At the LAK on r2SCAN geometries level, an In atom (with a share of the trapped electrons; neighbours O at 2.07, 2.18, 2.34 and 2.47 Å; nearest metal Ga at 2.64 Å; 1.81 Å from the defect) at an O vacancy (charge 0; the missing O was bonded to 1 In, 1 Ga and 1 Zn; nearest metals Ga at 1.5 Å, In at 1.8 Å, Zn at 2.5 Å, Ga at 3.3 Å and Ga at 3.5 Å) in amorphous In-Ga-Zn oxide (In:Ga:Zn = 1:4:1) (remark: such values missed their lab check, which had only other elements; a learned potential made the glass) shows a ¹¹⁵In quadrupolar coupling constant C_Q of -381 MHz and an asymmetry ηQ of the quadrupole coupling tensor of 0.68.
According to LAK on r2SCAN geometries, an In atom (bonded to 5 O; 2.68 Å from the defect) at interstitial H (charge +1; as a hydroxyl; nearest metals Zn at 2.3 Å, Ga at 2.5 Å, Zn at 2.5 Å, In at 2.7 Å and Ga at 2.9 Å) in non-crystalline In–Ga–Zn oxide with [In]:[Ga]:[Zn] = 2:1:2 (remark: such values missed their lab check, which had only other elements; a learned potential made the glass) has a ¹¹⁵In quadrupolar coupling constant C_Q of -156 MHz.
According to DFT-r2SCAN, an In atom (bonded to 6 O at 2.06 to 2.32 Å) in non-crystalline In–Ga–Zn oxide with [In]:[Ga]:[Zn] = 3:2:1 (defect-free, melt-quenched sample 7) (remark: such values missed their lab check, which had only other elements; a learned potential made the glass) has a ¹¹⁵In quadrupolar coupling constant C_Q of 224 MHz and an asymmetry ηQ of the quadrupole coupling tensor of 0.58.
According to HSE06 on r2SCAN geometries, an In atom (bonded to 5 O at 2.11 to 2.31 Å) in amorphous indium-gallium oxide (1:2 In:Ga) (defect-free, melt-quenched sample 6) (remark: such values missed their lab check, which had only other elements; a learned potential made the glass) has a ¹¹⁵In quadrupolar coupling constant C_Q of 354 MHz.
According to DFT-r2SCAN, an In atom (bonded to 6 O; 3.23 Å from the defect) at interstitial H (charge -1; as a hydroxyl; nearest metals Ga at 2.6 Å, In at 2.7 Å, In at 2.7 Å, In at 2.8 Å and Ga at 3.0 Å) in amorphous indium-gallium oxide (2:1 In:Ga) (remark: such values missed their lab check, which had only other elements; a learned potential made the glass; it may ionize in a larger cell; metals trap two of the electrons, and in HSE06 such forms are almost never as stable as charge +1) has a ¹¹⁵In quadrupolar coupling constant C_Q of 199 MHz and an asymmetry ηQ of the quadrupole coupling tensor of 0.70.
According to LAK on r2SCAN geometries, an In atom (bonded to 6 O; 3.21 Å from the defect) at interstitial H (charge -1; as a hydroxyl; nearest metals In at 2.6 Å, In at 2.7 Å, In at 2.8 Å, Zn at 3.2 Å and In at 3.2 Å) in non-crystalline In–Ga–Zn oxide with [In]:[Ga]:[Zn] = 4:1:1 (remark: such values missed their lab check, which had only other elements; a learned potential made the glass; it may ionize in a larger cell; metals trap two of the electrons, and in HSE06 such forms are almost never as stable as charge +1) has a ¹¹⁵In quadrupolar coupling constant C_Q of 144 MHz.
According to LAK on r2SCAN geometries, an In atom (bonded to 5 O; 3.06 Å from the defect) at an O vacancy holding two H (charge +2; as one H on metal and a hydroxyl; the missing O was bonded to 3 In and 1 Ga; nearest metals In at 2.0 Å, In at 2.2 Å, Ga at 2.4 Å, In at 2.8 Å and In at 3.8 Å) in amorphous indium-gallium oxide (1:1 In:Ga) (remark: such values missed their lab check, which had only other elements; a learned potential made the glass) has a ¹¹⁵In quadrupolar coupling constant C_Q of 169 MHz.
According to HSE06 on r2SCAN geometries, an In atom (bonded to 6 O at 2.11 to 2.19 Å) in non-crystalline In–Ga–Zn oxide with [In]:[Ga]:[Zn] = 5:1:6 (defect-free, melt-quenched sample 7) (remark: such values missed their lab check, which had only other elements; a learned potential made the glass) has a ¹¹⁵In quadrupolar coupling constant C_Q of 83 MHz.
At the LAK on r2SCAN geometries level, an In atom (bonded to 4 O and 1 H; to 5 O without the defect; 1.96 Å from the defect) at an O vacancy holding one H (charge +1; as H on metal; the missing O was bonded to 2 In and 2 Zn; nearest metals Zn at 1.9 Å, In at 2.3 Å, Zn at 2.6 Å, In at 2.7 Å and Zn at 3.1 Å) in amorphous indium-zinc oxide (1:2 In:Zn) (remark: such values missed their lab check, which had only other elements; a learned potential made the glass; the sign means little, as η is near 1) shows a ¹¹⁵In quadrupolar coupling constant C_Q of 265 MHz.
At the HSE06 on r2SCAN geometries level, an In atom (bonded to 5 O at 2.05 to 2.26 Å) in amorphous In2O3 (defect-free, melt-quenched sample 5) (remark: such values missed their lab check, which had only other elements; a learned potential made the glass) shows a ¹¹⁵In quadrupolar coupling constant C_Q of 219 MHz.
According to DFT-r2SCAN, an In atom (with a share of the trapped electrons; neighbours O at 2.23, 2.34, 2.36 and 2.60 Å; nearest metal In at 3.09 Å; 1.5 Å from the defect) at an O vacancy with one H 4.4 Å away (charge -1; as H on metal; the missing O was bonded to 3 In; the metals nearest to the vacant site are In at 1.5 Å, In at 2.2 Å, Ga at 2.5 Å, In at 2.7 Å and In at 3.5 Å) in amorphous In-Ga-Zn oxide (In:Ga:Zn = 3:1:2) (remark: such values missed their lab check, which had only other elements; a learned potential made the glass; it may ionize in a larger cell; metals trap two of the electrons, and in HSE06 such forms are almost never as stable as charge +1; includes a lasting rearrangement of the glass) has a ¹¹⁵In quadrupolar coupling constant C_Q of -292 MHz and an asymmetry ηQ of the quadrupole coupling tensor of 0.61.
According to LAK on r2SCAN geometries, an In atom (bonded to 6 O; 3.11 Å from the defect) at interstitial H (charge +1; as a hydroxyl; nearest metals In at 2.4 Å, In at 2.6 Å, Zn at 2.8 Å, In at 2.8 Å and In at 2.8 Å) in amorphous indium-zinc oxide (5:1 In:Zn) (remark: such values missed their lab check, which had only other elements; a learned potential made the glass) has a ¹¹⁵In quadrupolar coupling constant C_Q of -181 MHz.
According to LAK on r2SCAN geometries, an In atom (bonded to 6 O; 2.67 Å from the defect) at an O vacancy holding two H (charge +2; as one H on metal and a hydroxyl; the missing O was bonded to 2 Ga and 1 Zn; nearest metals Ga at 1.8 Å, Ga at 1.9 Å, Zn at 2.6 Å, Zn at 3.2 Å and Ga at 3.4 Å) in non-crystalline In–Ga–Zn oxide with [In]:[Ga]:[Zn] = 1:3:6 (remark: such values missed their lab check, which had only other elements; a learned potential made the glass) has a ¹¹⁵In quadrupolar coupling constant C_Q of -241 MHz.
At the HSE06 on r2SCAN geometries level, an In atom (bonded to 5 O; 3.78 Å from the defect) at an O vacancy with one H 2.4 Å away (charge -1; as H on metal; the missing O was bonded to 2 Ga and 1 Zn; the metals nearest to the vacant site are Zn at 1.4 Å, Ga at 1.4 Å, Ga at 2.0 Å, Zn at 3.4 Å and Zn at 3.7 Å) in melt-quenched amorphous InGaZnO4 (quench rate 3 K/ps) (remark: such values missed their lab check, which had only other elements; a learned potential made the glass; it may ionize in a larger cell; metals trap two of the electrons, and in HSE06 such forms are almost never as stable as charge +1) shows a ¹¹⁵In quadrupolar coupling constant C_Q of -145 MHz.
According to HSE06 on r2SCAN geometries, an In atom (bonded to 6 O at 2.07 to 2.33 Å) in amorphous indium-zinc oxide (1:1 In:Zn) (defect-free, melt-quenched sample 5) (remark: such values missed their lab check, which had only other elements; a learned potential made the glass) has a ¹¹⁵In quadrupolar coupling constant C_Q of -228 MHz.
According to DFT-r2SCAN, an In atom (bonded to 5 O; to 4 O without the defect; 3.80 Å from the defect) at an O vacancy (charge 0; the missing O was bonded to 2 In and 2 Ga; nearest metals Ga at 1.7 Å, In at 2.3 Å, Ga at 2.4 Å, In at 2.5 Å and Ga at 3.5 Å) in amorphous indium-gallium oxide (3:1 In:Ga) (remark: such values missed their lab check, which had only other elements; a learned potential made the glass; the structure isn't a minimum in HSE06; it may ionize in a larger cell) has a ¹¹⁵In quadrupolar coupling constant C_Q of -162 MHz and an asymmetry ηQ of the quadrupole coupling tensor of 0.28.
According to DFT-r2SCAN, an In atom (neighbours O at 2.18, 2.20, 2.21, 2.23 and 2.33 Å; H at 1.89 Å; nearest metal Zn at 2.99 Å; 1.89 Å from the defect) at an O vacancy holding one H (charge +1; as H on metal; the missing O was bonded to 3 In; nearest metals In at 2.1 Å, In at 2.2 Å, In at 2.6 Å, Ga at 2.7 Å and Ga at 3.2 Å) in non-crystalline In–Ga–Zn oxide with [In]:[Ga]:[Zn] = 2:1:3 (remark: such values missed their lab check, which had only other elements; a learned potential made the glass) has a ¹¹⁵In quadrupolar coupling constant C_Q of 156 MHz and an asymmetry ηQ of the quadrupole coupling tensor of 0.61.
At the HSE06 on r2SCAN geometries level, an In atom (bonded to 6 O at 2.05 to 2.38 Å) in amorphous In-Zn oxide (In:Zn = 2:1) (defect-free, quenched sample 3) (remark: such values missed their lab check, which had only other elements; a learned potential made the glass) shows a ¹¹⁵In quadrupolar coupling constant C_Q of 207 MHz.
At the HSE06 on r2SCAN geometries level, an In atom (bonded to 6 O; 3.26 Å from the defect) at interstitial H (charge +1; as a hydroxyl; nearest metals In at 2.6 Å, In at 2.6 Å, Zn at 2.7 Å, In at 2.8 Å and In at 3.3 Å) in non-crystalline In–Ga–Zn oxide with [In]:[Ga]:[Zn] = 10:1:1 (remark: such values missed their lab check, which had only other elements; a learned potential made the glass) shows a ¹¹⁵In quadrupolar coupling constant C_Q of -227 MHz.
According to DFT-r2SCAN, an In atom (bonded to 5 O; 3.62 Å from the defect) at an O vacancy holding one H (charge +1; as H on metal; the missing O was bonded to 3 In; nearest metals In at 2.0 Å, In at 2.1 Å, In at 2.3 Å, Zn at 2.8 Å and Ga at 3.3 Å) in non-crystalline In–Ga–Zn oxide with [In]:[Ga]:[Zn] = 3:1:1 (remark: such values missed their lab check, which had only other elements; a learned potential made the glass; includes a lasting rearrangement of the glass) has a ¹¹⁵In quadrupolar coupling constant C_Q of -195 MHz and an asymmetry ηQ of the quadrupole coupling tensor of 0.73.
According to LAK on r2SCAN geometries, an In atom (bonded to 5 O; to 6 O without the defect; 2.46 Å from the defect) at an O vacancy (charge +2; the missing O was bonded to 2 In and 2 Zn; nearest metals In at 2.3 Å, In at 2.5 Å, Zn at 2.5 Å, Zn at 2.7 Å and Zn at 2.8 Å) in non-crystalline In–Ga–Zn oxide with [In]:[Ga]:[Zn] = 5:1:3 (remark: such values missed their lab check, which had only other elements; a learned potential made the glass; includes a lasting rearrangement of the glass) has a ¹¹⁵In quadrupolar coupling constant C_Q of -259 MHz.
According to LAK on r2SCAN geometries, an In atom (bonded to 6 O; 3.52 Å from the defect) at an O vacancy (charge +2; the missing O was bonded to 1 In and 2 Ga; nearest metals Ga at 2.3 Å, Ga at 2.4 Å, In at 2.6 Å, Zn at 2.8 Å and Ga at 3.1 Å) in amorphous In-Ga-Zn oxide (In:Ga:Zn = 2:3:1) (remark: such values missed their lab check, which had only other elements; a learned potential made the glass; includes a lasting rearrangement of the glass) has a ¹¹⁵In quadrupolar coupling constant C_Q of 139 MHz.
According to DFT-r2SCAN, an In atom (bonded to 5 O and 1 H; to 6 O without the defect; 2.26 Å from the defect) at an O vacancy with one H 2.1 Å away (charge -1; as H on metal; the missing O was bonded to 2 Ga and 1 Zn; the metals nearest to the vacant site are Ga at 1.6 Å, Zn at 1.9 Å, Ga at 1.9 Å, Ga at 2.7 Å and Zn at 3.4 Å) in non-crystalline In–Ga–Zn oxide with [In]:[Ga]:[Zn] = 2:1:1 (remark: such values missed their lab check, which had only other elements; a learned potential made the glass; it may ionize in a larger cell; metals trap two of the electrons, and in HSE06 such forms are almost never as stable as charge +1) has a ¹¹⁵In quadrupolar coupling constant C_Q of 240 MHz and an asymmetry ηQ of the quadrupole coupling tensor of 0.66.
At the HSE06 on r2SCAN geometries level, an In atom (bonded to 5 O at 2.03 to 2.48 Å) in non-crystalline In–Ga–Zn oxide with [In]:[Ga]:[Zn] = 1:1:4 (defect-free, melt-quenched sample 6) (remark: such values missed their lab check, which had only other elements; a learned potential made the glass) shows a ¹¹⁵In quadrupolar coupling constant C_Q of -286 MHz.